First-principles data

| crystal | symmetry | functional | result |
|---|---|---|---|
| monoclinic Na₄CdO₃ | Cc | r²SCAN+rVV10 | shear modulus 21 GPa; Young's modulus 56 GPa |
| rhombohedral K₈SrCaW₄ReO₂₀(AsO₄) | R3 | derived from DFT (r²SCAN) | band gap of the r2SCAN run from which G0W0 starts 3.02 eV |
| orthorhombic RuSnSi₂As₅ | Pbca | r²SCAN+rVV10 | density 5.71 g/cm³; energy above competing phases 90 meV/atom; cohesive energy 4.04 eV/atom |
| tetragonal NbBi₄ | P4/mcc | r²SCAN+rVV10 | net magnetic moment 0.0 μB per atom |